First-principles data

Q: What does HSE06 hybrid DFT give for the F–H complex (F<sub>O</sub>–H<sub>i</sub>) in monoclinic HfO<sub>2</sub> (charge-state-specific ground-state geometry) (remark: not checked against measurements)?
A: The lowest principal value of the elastic dipole (positive if it expands the crystal) (charge -2, Fermi level at the valence band top) is -0.8 eV, the middle principal value of the elastic dipole (positive if it expands the crystal) (charge -2, Fermi level at the valence band top) is 6.8 eV and the highest principal value of the elastic dipole (positive if it expands the crystal) (charge -2, Fermi level at the valence band top) is 14.8 eV.

Task: estimate the r2SCAN+rVV10 result for the band of the O-H stretch of hydrogen-bonded OH bonded to Si (the lower in wavenumber of 2 such; one mode per cell) at the reacting site before the step O-H* + SiH3(NiPr2) → O-SiH3* + HNiPr2 on a-SiO<sub>2</sub> with 4.1 surface OH sites per nm² (simulation cell of 1.5 nm²) (remark: such values missed their lab check in r2SCAN+rVV10; one small patch, and a learned potential made the glass).
Answer: harmonic wavenumber 3516 cm-1 and harmonic wavenumber with D in place of H 2565 cm-1

Q: What does LAK + Boltzmann transport with a constant relaxation time give for Al<sub>3</sub>Pt<sub>2</sub> (#164) (at the r2SCAN equilibrium geometry) (remark: the same calculation in r2SCAN missed its lab check on Hall coefficients for a constant mean free path)?
A: The ordinary weak-field Hall coefficient at 295 K (negative if electron-like) (field along a) is 4.65 ×10⁻¹⁰ m³/C, the ordinary weak-field Hall coefficient at 295 K (negative if electron-like) (field along c) is 4.93 ×10⁻¹⁰ m³/C and the ordinary weak-field Hall coefficient at 295 K (negative if electron-like) (averaged over directions) is 4.75 ×10⁻¹⁰ m³/C.

Q: What does optB88-vdW//rev-vdW-DF2 give for Al(CH<sub>3</sub>)ClI(ads) → AlClI(ads) + CH<sub>3</sub>(ads) on Al-terminated theta-CuAl<sub>2</sub>(001) (remark: the same calculation in rev-vdW-DF2 missed its lab check)?
A: The activation barrier from the adsorbed reactant is 0.81 eV and the energy of the transition state relative to the gas-phase reactant is -1.09 eV.

Task: estimate the HSE06 + one-dimensional multiphonon theory result for an O-site vacancy (V<sub>O</sub>) in GaInO<sub>4</sub>Zn (#10) (cation-ordered structure, O site coordinated by 3 In + 1 Zn, average distance 2.12 Å, total magnetic moment 1 μB for q = +1 and 0 μB for q = 0, metastable configuration for q = 0) (remark: one charge is never the lowest (negative U); one vibration describes it poorly; near or past the s-wave limit, so it only shows fast capture; such values missed their lab check badly, and real capture can be far faster).
Answer: direct multiphonon capture cross-section at 300 K (electron capture at charge +1) 1.6e-12 cm², direct multiphonon capture cross-section at 150 K (electron capture at charge +1) 2.4e-12 cm², direct multiphonon capture cross-section at 450 K (electron capture at charge +1) 1.2e-12 cm², direct multiphonon capture coefficient at 300 K (electron capture at charge +1) 3.7e-05 cm³/s and activation energy of the capture cross-section near 300 K (electron capture at charge +1) -0.01 eV

Task: estimate the PBE0-D3(BJ) result for the gas-phase reaction Ti(OEt)4 → Ti(OH)(OEt)3 + C2H4 (remark: not checked against measurements).
Answer: activation enthalpy at 298 K (one step) 260.6 kJ/mol and activation entropy at 298 K and 1 bar (one step) -4 J/(mol K)

Task: estimate the harmonic transition-state theory on RPBE//rev-vdW-DF2 result for SiH<sub>2</sub>N(CH<sub>3</sub>)<sub>2</sub>_ads → SiHN(CH<sub>3</sub>)<sub>2</sub>_ads + H_ads on silicon-terminated NbSi<sub>2</sub>(10-12).
Answer: log10 of the forward rate constant in s⁻¹ (200 °C) 9.2, log10 of the forward rate constant in s⁻¹ (300 °C) 9.9, log10 of the forward rate constant in s⁻¹ (400 °C) 10.4 and log10 of the backward rate constant in s⁻¹ (300 °C, per site at unit coverages) 9.2

Q: What does rev-vdW-DF2 give for the H<sub>2</sub> adsorbate on the Mo(110) slab with a pre-existing adlayer of 1.7 Cp rings/nm² (A = 1.75 nm²)?
A: The shortest bond from adsorbate H to surface Mo is 1.87 Å and the H-H bond length within the adsorbate is 0.91 Å.

Q: What does B2GP-PLYP-D3(BJ)//ωB97X-D3(BJ) give for the gas-phase dissociative ionization e⁻ + ZrF4(py) → ZrF4⁺ + pyridine + 2 e⁻ (py: pyridine) (remark: not checked against measurements)?
A: The thermochemical threshold energy at 0 K is 15.17 eV.

Q: What does rev-vdW-DF2 on r2SCAN+rVV10 geometries give for the reaction Al-N + H2O → Al-OH + H-N of one molecule with one Al-N bond in amorphous Al3O3N (at one 1.87 Å bond picked for a low transition state, with the attacked Al bonded to 3 O and 1 N, and the leaving N to 4 Al at angles of 87°, 116° and 129° to the bond) (remark: barely checked against measurements; a learned potential made the glass; other bonds change too; probably about 0.2 eV too low, to judge by coupled cluster on molecules; the search is unsure in glasses with a metal; includes the molecule's move from another atom, where it may react more easily; the attacked bond doesn't fully break)?
A: The activation barrier (from the molecule's lowest state beside the bond) is 0.57 eV.

Q: What does scalar-relativistic r2SCAN give for an isolated neutral Mg–Mg atom pair (lowest-energy state found, with respect to the isolated atoms) (remark: not checked against measurements)?
A: The interaction energy (0.8 Å apart) is 98.09 eV, the interaction energy (0.9 Å apart) is 61.50 eV, the interaction energy (1 Å apart) is 40.46 eV, the interaction energy (1.1 Å apart) is 28.01 eV, the interaction energy (1.2 Å apart) is 20.37 eV and the interaction energy (1.3 Å apart) is 15.45 eV.

Q: What does r2SCAN meta-GGA give for the •Ga≡N3 defect near the interface of SiO<sub>2</sub> on polar-face Al<sub>0.25</sub>Ga<sub>0.75</sub>N (0.6 Å into the Al0.25Ga0.75N from interface 1, the metal face, (0001), of Al0.25Ga0.75N against SiO2, total charge 0, reaction: Ga• + H2O → Ga-OH + H) (remark: one path at one site in one model; the released atom ends up bonded, not free; may include a change elsewhere in the stack; the reactants have a lower arrangement; not checked against measurements)?
A: The forward barrier is 1.58 eV.

Task: estimate the r2SCAN on r2SCAN+rVV10 geometries result for a Ge atom (bonded to 4 F, and to Cu of the surface) of intact adsorbed GeF4 on clean Cu(111) (adsorbate coverage of 1.14 per nm²) (remark: at best metastable, as a reacted form is lower).
Answer: Bader charge of Ge (ground state) 1.83 e, Bader charge of Ge (with the core hole, counting its charge) 1.99 e and adsorbate's gain of Bader electrons with the core hole (which overstates the charge transfer) 0.73

Task: estimate the rev-vdW-DF2 result for the surface reaction CH<sub>3</sub>N* → CH<sub>2</sub>N* + H* on the Si-terminated IrSi(011) surface (axes b < a < c) (remark: this method missed its lab check).
Answer: activation barrier from the adsorbed reactant 0.45 eV

Task: estimate the B2GP-PLYP-D3(BJ)//ωB97X-D3(BJ) result for the gas-phase electron-impact dissociative ionization VOBr<sub>3</sub> + e⁻ → O⁺ + VBr<sub>3</sub> + 2e⁻ (remark: not checked against measurements; the double hybrid and the other functionals disagree; an electronic state is unsure).
Answer: thermochemical threshold energy at 0 K 20.46 eV

Q: What does rev-vdW-DF2 give for SiHCH<sub>2</sub>CHCH<sub>2</sub> adsorbed on NiSi(111) exposing both Ni and Si atoms (remark: this method missed its lab check; the surface itself rearranges)?
A: The formation energy (against CH4(g), SiH4(g) and H2(g)) is 0.96 eV.